Simulation summary

palladium platinum sulfide (Pd3PtS4) (space group No. 69) by PET-OMat-S (machine-learned potential) → shear modulus (Hill average) 23.79 GPa, Young's modulus (Hill average) 66.08 GPa, highest zone-centre vibration of the computed cell 406.4 cm⁻¹, energy of mixing from PtS and PdS in the P42/mmc structure -1.133 meV/atom, Poisson's ratio (Hill average) 0.389, longitudinal speed of sound in a polycrystal 4.342 km/s
TiHfCN (space group I-4m2), Bi substituting for Ti, 1 in 8 by r2SCAN → density of states within about 0.4 eV of the Fermi level 0.260 states/eV per atom
TiTaSi4 (space group C2) by rev-vdW-DF2 → density of states within about 0.4 eV of the Fermi level 0.417 states/eV per atom
MnCoNi2 intermetallic (space group No. 47) by PET-OMat-S (machine-learned potential) (remark: not the ground state) → energy of formation -0.02 eV/atom
MgZnO2 (space group P3m1) by PBEsol → lattice constant a 3.262 Å, lattice constant c 15.40 Å
titanium selenide (TiSe) (space group No. 62), (100) surface plane, t_film = 16.0 Å by PBEsol → computed band gap 0.00 eV
α-SnO, two-dimensional crystal, 2-layer stack by LDA → ionization energy 4.83 eV; vs expt.: SnO (P4/nmm): ionisation energy = 4.65 eV (film, p-type, measured in air, photoelectron spectroscopy in air)
Ga4AlAs5 (space group R3m), Fe substituting for Ga (site 3 of 4), 1 in 12 by PBEsol (remark: doubtful: the moment doesn't fit the electron count, so bands are partly filled on this k-mesh) → computed gap between filled and empty levels 0.000 eV
wurtzite AlN (space group P63mc), neutral Al vacancy, under +2.4% of biaxial strain in the (0001) plane, 48-atom cell, N-rich by PBE+D3(BJ) (remark: doubtful: it includes the strain energy of another functional's geometry) → defect formation energy 6.36 eV
Zr3CN2 (space group No. 2), phosphorus incorporated on the carbon sublattice, 1 of 4 replaced by SevenNet-0 (machine-learned potential) → substitution energy 0.70 eV
iron cobalt nickel boride (FeCoNi2B2) (space group No. 42), (110) surface plane, t_film = 7.3 Å by SevenNet-0 (machine-learned potential) → surface energy 2.14 J/m2
ScNbSi2 (space group Pmn21) by PET-OMat-S (machine-learned potential) → energy of formation -0.71 eV/atom
hafnium tin sulfide (HfSnS4) (space group No. 74) by PBE0@PBE → computed smallest direct gap 1.841 eV
lithium silver bromide (LiAg2Br3) (space group No. 65), (100) surface plane, t_film = 8.4 Å by HSE06 → computed band gap 2.36 eV
Cu2Al3 intermetallic (space group No. 164), neutral missing aluminum atom (6-fold site), supercell size: 45 atoms by r2SCAN → mean outward shift of the defect site's first shell of neighbours -0.067 Å, largest shift of a host atom 0.073 Å
alpha-WO3 (space group No. 129) by r2SCAN (remark: doubtful) → lattice constant c 3.949 Å; vs expt.: a = 5.25, c = 3.915 Å (tetragonal, above 700 °C)